First-principles data

We ran derived from HSE06, and from the study of doping limits (r2SCAN+rVV10, against HSE06's band edges) on Li3NbSe4 (space group P-43m) and found that its energy span from the hole-doping limit to the electron-doping limit is 1.52 eV. We ran derived from HSE06, and from the study of doping limits (r2SCAN+rVV10, against HSE06's band edges) on Zn2GaSe3Br (space group P1) and found that its energy span from the hole-doping limit to the electron-doping limit is 0.95 eV. We ran derived from HSE06, and from the study of doping limits (r2SCAN+rVV10, against HSE06's band edges) on NaInI2 (space group R-3m) and found that its energy span from the hole-doping limit to the electron-doping limit is 0.77 eV.